formula  symmetry  case  theory  remark  result
zincite (ZnO)  -  uniaxially strained by +2% along [11-20]  PET-OMat-S (machine-learned potential)  -  strain energy 1.852 meV/atom; uniaxial stress (tension positive) 2.376 GPa
cuprite (Cu2O)  -  sheared by +4.5% between the [110] and [001] axes  DFT-LDA  -  strain energy 0.280 meV/atom; σ_shear 0.171 GPa
α-quartz SiO2  P3221  +2% biaxial strain in the (0001) plane, other dimensions held  SCAN+rVV10  -  strain energy 2.171 meV/atom; direction-averaged in-plane stress σip (positive for tension) 1.777 GPa
Ga6P2AsSb3  P3m1  +2.4% uniaxial strain along [0001]  PET-MAD-S 1.6 (machine-learned potential)  -  strain energy 4.812 meV/atom; uniaxial stress (tension positive) 2.605 GPa
ordered AlP0.25As0.25Sb0.5  #160  sheared by +1.2% between the [1-100] and [11-20] axes  SOGGA11  -  strain energy 0.323 meV/atom; σ_shear 0.377 GPa
Li2SnO3  Cmmm  +1.2% uniaxial strain along [100]  rigid-ion Morse (force field)  -  strain energy 1.267 meV/atom; uniaxial stress (tension positive) 3.165 GPa
ZrNiCuSi2  I-4m2  -1.2% uniaxial strain along [100]  SevenNet-l3i5 (machine-learned potential)  -  strain energy 0.737 meV/atom; uniaxial stress (tension positive) -1.367 GPa
YSi2  #191  uniaxially strained by +1.6% along [0001]  DFT-LDA  doubtful  strain energy 1.989 meV/atom
ZnAl2O4 spinel  Fd-3m  -3% biaxial strain in the (110) plane  MS-PBEl  -  strain energy 23.19 meV/atom; direction-averaged in-plane stress σip (positive for tension) -12.62 GPa
PbSi4C  #44  uniaxially strained by -3.6% along [010]  PET-OMat-S (machine-learned potential)  -  strain energy 9.297 meV/atom; uniaxial stress (tension positive) -4.316 GPa
MgTiIrAl  #216  +0.8% equibiaxial strain in (001)  DFT (PBEsol)  -  strain energy 0.960 meV/atom; direction-averaged in-plane stress σip (positive for tension) 1.352 GPa
ordered Ge0.25Si0.75  #160  +1.6% (0001) biaxial strain, out-of-plane dimension fixed  vdW-DF3-opt1  -  strain energy 6.964 meV/atom; direction-averaged in-plane stress σip (positive for tension) 3.248 GPa
Li2TaBiO6  #146  +1.5% (0001) biaxial strain, out-of-plane dimension fixed  MS1  -  strain energy 3.366 meV/atom; direction-averaged in-plane stress σip (positive for tension) 3.842 GPa
CuS  #186  -2.4% equibiaxial strain in (0001)  DFT (PBEsol)  doubtful  strain energy 7.359 meV/atom
CaNb2O6  C2/m  +0.5% biaxial strain in the (001) plane  r2SCAN meta-GGA  -  strain energy 0.475 meV/atom; direction-averaged in-plane stress σip (positive for tension) 1.100 GPa
ZnCN2  #166  -0.8% equibiaxial strain in (11-20)  r2SCAN meta-GGA  -  strain energy 1.240 meV/atom; direction-averaged in-plane stress σip (positive for tension) -2.423 GPa